Compound & Space group & Case & Functional & Remark & Result \\
\hline
ordered InAs$_{0.25}$P$_{0.75}$ & P$\bar{4}$3m, no. 215 & tantalum interstitial defect (Ta$_{\mathrm{i}}$), an ordered alloy & r2SCAN+rVV10 & - & r$_{min}$(Ta–P), charge state q = +5 2.41 angstrom; r$_{min}$(Ta–P), charge state q = +4 2.42 angstrom; r$_{min}$(Ta–P), charge state q = +3 2.45 angstrom; r$_{min}$(Ta–P), charge state q = +2 2.41 angstrom \\
zinc blende aluminum phosphide & F$\bar{4}$3m, no. 216 & tantalum-for-aluminum substitution (Ta$_{\mathrm{Al}}$) & DD-RSH-CAM & - & r$_{min}$(Ta–P), charge state q = +2 2.41 angstrom; Ta off-site displacement, q = +2 0.07 angstrom; r$_{min}$(Ta–P), charge state q = +1 2.41 angstrom; Ta off-site displacement, q = +1 0.07 angstrom; r$_{min}$(Ta–P), charge state q = 0 2.43 angstrom; Ta off-site displacement, q = 0 0.01 angstrom \\
gallium phosphide & - & tantalum interstitial defect (Ta$_{\mathrm{i}}$) & DFT (r2SCAN) & this charge state isn't settled & r$_{min}$(Ta–P), charge state q = +4 2.37 angstrom; r$_{min}$(Ta–Ga), charge state q = +2 2.59 angstrom; r$_{min}$(Ta–Ga), charge state q = +1 2.51 angstrom; r$_{min}$(Ta–Ga), charge state q = 0 2.49 angstrom; r$_{min}$(Ta–Ga), charge state q = -1 2.48 angstrom \\
zinc blende boron phosphide & F$\bar{4}$3m, no. 216 & tantalum-for-boron substitution (Ta$_{\mathrm{B}}$) & hybrid DFT (HSE06) & - & r$_{min}$(Ta–P), charge state q = +2 2.26 angstrom; Ta off-site displacement, q = +2 0.87 angstrom; r$_{min}$(Ta–P), charge state q = +1 2.25 angstrom; Ta off-site displacement, q = +1 1.01 angstrom \\